## Ta5Ru (C2/m)
r2SCAN, quasi-harmonic to first order results
direction-averaged linear expansion coefficient αL(300 K) computed with the r2SCAN functional: 6.0 ppm/°C
mean linear CTE (300–1000 K, r2SCAN): 6.2 ppm/°C
Grüneisen γ (300 K, r²SCAN): 1.70
r2SCAN thermal pressure coefficient at 300 K: 4.01 MPa/K

## Ti4Ta2C5 (C2/m)
r2SCAN, quasi-harmonic to first order results
direction-averaged linear expansion coefficient αL(300 K) computed with the r2SCAN functional: 5.1 ppm/°C
mean linear CTE (300–1000 K, r2SCAN): 6.4 ppm/°C
Grüneisen γ (300 K, r²SCAN): 1.32
r2SCAN thermal pressure coefficient at 300 K: 3.44 MPa/K

## ScNbC2 (R-3m)
r2SCAN, quasi-harmonic to first order results
direction-averaged linear expansion coefficient αL(300 K) computed with the r2SCAN functional: 7.0 ppm/°C
mean linear CTE (300–1000 K, r2SCAN): 8.4 ppm/°C
Grüneisen γ (300 K, r²SCAN): 1.87
r2SCAN thermal pressure coefficient at 300 K: 4.81 MPa/K

## Ta4Mo3Rh (Pmmm)
r2SCAN, quasi-harmonic to first order results
direction-averaged linear expansion coefficient αL(300 K) computed with the r2SCAN functional: 5.7 ppm/°C
mean linear CTE (300–1000 K, r2SCAN): 6.0 ppm/°C
Grüneisen γ (300 K, r²SCAN): 1.71
r2SCAN thermal pressure coefficient at 300 K: 4.13 MPa/K

## Zr3O (R32)
r2SCAN, quasi-harmonic to first order results
direction-averaged linear expansion coefficient αL(300 K) computed with the r2SCAN functional: 7.1 ppm/°C
mean linear CTE (300–1000 K, r2SCAN): 7.9 ppm/°C
Grüneisen γ (300 K, r²SCAN): 1.41
r2SCAN thermal pressure coefficient at 300 K: 2.93 MPa/K

## SbSiTe3 (R-3)
r2SCAN+rVV10, quasi-harmonic to first order results
direction-averaged linear expansion coefficient αL(300 K) computed with the r2SCAN functional: 11.9 ppm/°C
mean linear CTE (300–1000 K, r2SCAN): 12.1 ppm/°C
Grüneisen γ (300 K, r²SCAN): 0.63
r2SCAN thermal pressure coefficient at 300 K: 0.76 MPa/K
r2SCAN lattice thermal expansion coefficient (1/a)(da/dT) at 300 K: 10.1 ppm/°C
coefficient of thermal expansion αb in the b direction at 300 K calculated with r2SCAN: 10.1 ppm/°C

## PtSnS (Pca21)
r2SCAN, quasi-harmonic to first order results
direction-averaged linear expansion coefficient αL(300 K) computed with the r2SCAN functional: 8.0 ppm/°C
mean linear CTE (300–1000 K, r2SCAN): 8.5 ppm/°C
Grüneisen γ (300 K, r²SCAN): 1.52
r2SCAN thermal pressure coefficient at 300 K: 2.97 MPa/K

## ZrInSn (Cmcm)
r2SCAN, quasi-harmonic to first order results
direction-averaged linear expansion coefficient αL(300 K) computed with the r2SCAN functional: 12.5 ppm/°C
mean linear CTE (300–1000 K, r2SCAN): 12.9 ppm/°C
Grüneisen γ (300 K, r²SCAN): 1.84
r2SCAN thermal pressure coefficient at 300 K: 3.28 MPa/K

## ordered ScTe0.5Se0.5 (R3m)
r2SCAN, quasi-harmonic to first order results
direction-averaged linear expansion coefficient αL(300 K) computed with the r2SCAN functional: 13.2 ppm/°C
mean linear CTE (300–1000 K, r2SCAN): 14.0 ppm/°C
Grüneisen γ (300 K, r²SCAN): 1.74
r2SCAN thermal pressure coefficient at 300 K: 3.01 MPa/K

## alpha-Ti
r2SCAN, quasi-harmonic to first order results
direction-averaged linear expansion coefficient αL(300 K) computed with the r2SCAN functional: 7.5 ppm/°C
mean linear CTE (300–1000 K, r2SCAN): 8.2 ppm/°C
Grüneisen γ (300 K, r²SCAN): 1.15
r2SCAN thermal pressure coefficient at 300 K: 2.61 MPa/K
observed: linear thermal expansion coefficient = 8.4 10⁻⁶/K (hcp, 293 to 313 K), Grüneisen parameter = 1.18

## YZrNi8B2 (P6/mmm)
r2SCAN, quasi-harmonic to first order results
direction-averaged linear expansion coefficient αL(300 K) computed with the r2SCAN functional: 9.7 ppm/°C
mean linear CTE (300–1000 K, r2SCAN): 10.7 ppm/°C
Grüneisen γ (300 K, r²SCAN): 1.73
r2SCAN thermal pressure coefficient at 300 K: 5.35 MPa/K

## CaNi3Ga2 (P6/mmm)
r2SCAN+rVV10, quasi-harmonic to first order results
direction-averaged linear expansion coefficient αL(300 K) computed with the r2SCAN functional: 12.0 ppm/°C
mean linear CTE (300–1000 K, r2SCAN): 12.7 ppm/°C
Grüneisen γ (300 K, r²SCAN): 1.61
r2SCAN thermal pressure coefficient at 300 K: 4.28 MPa/K

## orthorhombic Mo2NiB2
r2SCAN, quasi-harmonic to first order results
direction-averaged linear expansion coefficient αL(300 K) computed with the r2SCAN functional: 5.9 ppm/°C
mean linear CTE (300–1000 K, r2SCAN): 7.1 ppm/°C
Grüneisen γ (300 K, r²SCAN): 1.73
r2SCAN thermal pressure coefficient at 300 K: 5.49 MPa/K

## LiTi4N5 (I4/m)
r2SCAN, quasi-harmonic to first order results
direction-averaged linear expansion coefficient αL(300 K) computed with the r2SCAN functional: 9.1 ppm/°C
mean linear CTE (300–1000 K, r2SCAN): 11.0 ppm/°C
Grüneisen γ (300 K, r²SCAN): 2.11
r2SCAN thermal pressure coefficient at 300 K: 6.87 MPa/K

## CrB-type MoB
r2SCAN, quasi-harmonic to first order results
direction-averaged linear expansion coefficient αL(300 K) computed with the r2SCAN functional: 5.5 ppm/°C
mean linear CTE (300–1000 K, r2SCAN): 6.8 ppm/°C
Grüneisen γ (300 K, r²SCAN): 1.75
r2SCAN thermal pressure coefficient at 300 K: 5.24 MPa/K

## BaLa2O4 (Fd-3m)
r2SCAN+rVV10, quasi-harmonic to first order results
direction-averaged linear expansion coefficient αL(300 K) computed with the r2SCAN functional: 6.4 ppm/°C
mean linear CTE (300–1000 K, r2SCAN): 7.2 ppm/°C
Grüneisen γ (300 K, r²SCAN): 1.02
r2SCAN thermal pressure coefficient at 300 K: 1.81 MPa/K